SrPbF$_{6}$ in Fm$\bar{3}$m / hybrid DFT (HSE06) / calculated band gap 6.10 eV
TaNb$_{2}$Ru in F$\bar{4}$3m, on the lattice of TaV2Ru / HSEsol / density of states within about 0.2 eV of the Fermi level 0.434 states/eV per atom / mean Fermi velocity 6.503 10⁵ m/s
Sr3PbSe4 in Pmmm / hybrid DFT (HSE06) / volume 30.5 Å³/atom
PbCd$_{2}$ZnSe$_{4}$ in Pm, +2.4% biaxial strain in the (001) plane / hybrid DFT (HSE06) / calculated band gap 1.00 eV
BaNi$_{2}$P$_{2}$ in I4/mmm, +3.6% biaxial strain in the (001) plane, other dimensions held / PBEsol+SOC / density of states within about 0.2 eV of the Fermi level 0.715 states/eV per atom
Sr$_{2}$PbS$_{3}$ in P$\bar{3}$m1 / DFT (r2SCAN) / volume 27.4 Å³/atom
Ti$_{2}$GeC in R3m / hybrid DFT (HSE06) / density of states within about 0.2 eV of the Fermi level 0.321 states/eV per atom / mean Fermi velocity 6.271 10⁵ m/s
WCuAl in Fmmm / hybrid DFT (HSE06) / formation energy 0.08 eV/atom
antiperovskite Er$_{3}$InC in Pm$\bar{3}$m / HISS (remark: not the ground state) / density of states within about 0.2 eV of the Fermi level 0.072 states/eV per atom / spin polarisation near the Fermi level 17.85 % / largest spin moment on one atom 2.994 μB
Ti$_{3}$MoSi$_{2}$Ge$_{2}$ in Pmm2 / hybrid DFT (HSE06) / calculated band gap 0.00 eV
wurtzite ZnO in P63mc, -2.25% biaxial strain in the (10-10) plane, other dimensions held / r2SCAN+D4 / calculated smallest direct gap 1.305 eV [measured: unstrained ZnO (P63mc): band gap 3.2 eV (bulk)]
Ag$_{2}$CdSnSe$_{2}$Te$_{2}$ in Fmm2 / DFT (PBEsol) / formation energy -0.21 eV/atom
Cs$_{4}$Cd$_{2}$SnSi in Amm2 / hybrid DFT (HSE06) / calculated band gap 0.62 eV
TiNb2Ru2N5 in P3m1 / DFT (r2SCAN) / density 8.008 g/cm³ / mean distance to the nearest neighbour 2.104 Å / lattice constant a 2.940 Å / lattice constant c 14.01 Å / mean distance from the Ru site to its 6 nearest neighbours 2.270 Å
Rh$_{4}$As$_{4}$Se$_{3}$S in Cm / MACE-MPA-0 (machine-learned potential) / volume 18.4 Å³/atom
SrMgSSe in R3m / DFT (PBEsol) / lowest optical phonon at the zone centre (negative if imaginary) 118.1 cm⁻¹ / mean electronic relative permittivity 5.762 / long-wavelength refractive index (mean over directions) 2.400 / birefringence (extraordinary less ordinary index) 0.013